DFT results

Task: estimate the rev-vdW-DF2 result for an ordered monolayer of the thiol C11H25NS (R-SH → RS* + ½ H2, R = 11-aminoundecyl) on bare Cu(111) surface (3.64 molecules per nm², 1 per cell) (remark: not checked against measurements).
Answer: work function of the uncoated surface 5.07 eV

Q: What does optB88-vdW on rev-vdW-DF2 geometries give for an ordered monolayer of the thiol C10H5F17S (R-SH → RS* + ½ H2, R = 1H,1H,2H,2H-perfluorodecyl) on bare Mo(110) surface (3.58 molecules per nm², 1 per cell) (remark: not checked against measurements; noisy by about 0.05 eV)?
A: The work function of the uncoated surface is 4.85 eV.